We ran RPBE on r2SCAN geometries on Au on Ti's site in amorphous Ti42C17N41 (mean over sites) (remark: not checked against measurements; a learned potential made the glass; some hops differ from the host atom's; some hops don't start from their lowest state; only 2 sites gave a value; sites were chosen for an easy hop of the host's atom) and found that its relative activation energy for vacancy hopping vs Ti (barrier difference less binding) is -1.56 eV.

We ran RPBE on r2SCAN geometries on Ga substituted at the Ti position in non-crystalline Ti42C17N41 (avg. over sites) (remark: not checked against measurements; a learned potential made the glass; some hops end in hardly any well; some hops differ from the host atom's; sites were chosen for an easy hop of the host's atom) and found that its relative activation energy for vacancy hopping vs Ti (barrier difference less binding) is -1.23 eV.

When Y on Ti's site in amorphous Ti42C17N41 (mean over sites) is calculated with PBEsol on r2SCAN geometries (remark: not checked against measurements; a learned potential made the glass; some hops differ from the host atom's; some hops end in hardly any well; sites were chosen for an easy hop of the host's atom), the relative activation energy for vacancy hopping vs Ti (barrier difference less binding) is -1.60 eV.

When Ta on Ti's site in amorphous Ti42Si8N50 (mean over sites) is calculated with DFT-r2SCAN (remark: not checked against measurements; a learned potential made the glass; other atoms move most in some hops; sites were chosen for an easy hop of the host's atom), the relative activation energy for vacancy hopping vs Ti (barrier difference less binding) is 0.29 eV.

We ran DFT-r2SCAN on Pd substituted at the Ti position in non-crystalline Ti42C17N41 (avg. over sites) (remark: not checked against measurements; a learned potential made the glass; some hops end in hardly any well; some hops differ from the host atom's; sites were chosen for an easy hop of the host's atom) and found that its relative activation energy for vacancy hopping vs Ti (barrier difference less binding) is -0.85 eV.

When K substituted at the Ti position in non-crystalline Ti42C17N41 (avg. over sites) is calculated with RPBE on r2SCAN geometries (remark: not checked against measurements; a learned potential made the glass; some hops differ from the host atom's; only 1 site gave a value; sites were chosen for an easy hop of the host's atom), the relative activation energy for vacancy hopping vs Ti (barrier difference less binding) is -1.00 eV.

We ran PBEsol on r2SCAN geometries on Sn substituted at the Ti position in non-crystalline Ti42C17N41 (avg. over sites) (remark: not checked against measurements; a learned potential made the glass; some hops differ from the host atom's; some hops end in hardly any well; sites were chosen for an easy hop of the host's atom) and found that its relative activation energy for vacancy hopping vs Ti (barrier difference less binding) is -1.40 eV.

We ran DFT-r2SCAN on Ag substituted at the Ti position in non-crystalline Ti42Si8N50 (avg. over sites) (remark: not checked against measurements; a learned potential made the glass; some hops differ from the host atom's; other atoms move most in some hops; sites were chosen for an easy hop of the host's atom) and found that its relative activation energy for vacancy hopping vs Ti (barrier difference less binding) is -0.58 eV.